First-principles data

crystal; symmetry; system; method; remark; result
Ni2SiGe; Fm-3m; at 8 GPa; DFT (LDA); -; "D(E) averaged from about 0.2 eV below to about 0.2 eV above EF 0.346 states/eV per atom; mean carrier speed at the Fermi energy 6.778 10⁵ m/s"
Pt2Nb; Immm; -; HISS; -; "D(E) averaged from about 0.2 eV below to about 0.2 eV above EF 0.379 states/eV per atom; mean carrier speed at the Fermi energy 8.526 10⁵ m/s"
In4NPSb2; P3m1; -; DFT-PBEsol; -; D(E) averaged from about 0.2 eV below to about 0.2 eV above EF 0.203 states/eV per atom
GaCdNb4C2; P-6m2; on the lattice of Nb4InGaC2; AM05; -; D(E) averaged from about 0.2 eV below to about 0.2 eV above EF 0.390 states/eV per atom
MoNbS2Se2; R3m; at 3 GPa; DFT (LDA); -; D(E) averaged from about 0.2 eV below to about 0.2 eV above EF 0.483 states/eV per atom
Pd3Pt2Si4; P3m1; at 5 GPa; r2SCAN+D3(BJ)-ATM+SOC; -; D(E) averaged from about 0.2 eV below to about 0.2 eV above EF 0.356 states/eV per atom
CuAsSe4; C2/m; -; hybrid DFT (HSE06); -; D(E) averaged from about 0.2 eV below to about 0.2 eV above EF 0.414 states/eV per atom
PbPt7; Fm-3m; -; WC; -; D(E) averaged from about 0.2 eV below to about 0.2 eV above EF 1.148 states/eV per atom
SnY2C; P63/mmc; -3.6% uniaxial strain along [11-20]; LDA (VWN); -; D(E) averaged from about 0.2 eV below to about 0.2 eV above EF 0.399 states/eV per atom
CrNbW6Ta2; Amm2; -; r2SCAN+rVV10; -; D(E) averaged from about 0.2 eV below to about 0.2 eV above EF 0.438 states/eV per atom
NbNi; Pmma; -; DFT (LDA); -; "D(E) averaged from about 0.2 eV below to about 0.2 eV above EF 1.109 states/eV per atom; mean carrier speed at the Fermi energy 2.967 10⁵ m/s"
Am2O2BrCl; P4mm; +3% biaxial strain in the (100) plane; mBEEF; doubtful; "D(E) averaged from about 0.2 eV below to about 0.2 eV above EF 1.485 states/eV per atom; spin polarization near EF 100 %"